* Ni3Ag3Sn2 [Pm]: PBEsol avg. NN distance at the Ag site (12 neighbors) 2.851 Å
* Ag<sub>2</sub>TaTi [No. 10]: PBE avg. NN distance at the Ag site (12 neighbors) 2.919 Å